Q: What does r²SCAN give for Al4Fe8U [I4/mmm, no. 139]?
A: The on-site magnetic moment m_U is -2.47 Bohr magnetons and the on-site magnetic moment m_Al is -0.12 Bohr magnetons.

Task: estimate the r2SCAN+U result for CsK2CrF6 [P21/c].
Answer: on-site magnetic moment m_Cr 2.41 Bohr magnetons

Task: estimate the r²SCAN result for HfFe4Rh [F-43m].
Answer: on-site magnetic moment m_Hf -0.40 Bohr magnetons, on-site magnetic moment m_Fe 2.70 Bohr magnetons and on-site magnetic moment m_Rh 0.92 Bohr magnetons

Task: estimate the r²SCAN result for Pt3Pd2 [I4/mmm, no. 139].
Answer: on-site magnetic moment m_Pd 0.33 Bohr magnetons

Q: What does r2SCAN+U+rVV10 give for Re2CoO8 [P-3m1, no. 164]?
A: The on-site magnetic moment m_Co is 2.62 Bohr magnetons.

Task: estimate the r²SCAN result for Fe7C3 [P63mc, no. 186].
Answer: on-site magnetic moment m_C -0.14 Bohr magnetons

Q: What does r²SCAN give for NbVNi [Imma]?
A: The on-site magnetic moment m_Nb is 0.07 Bohr magnetons, the on-site magnetic moment m_V is 0.32 Bohr magnetons and the on-site magnetic moment m_Ni is 0.36 Bohr magnetons.

Task: estimate the r2SCAN+rVV10 result for PaSe2BrCl [P-1, no. 2].
Answer: on-site magnetic moment m_Pa 0.90 Bohr magnetons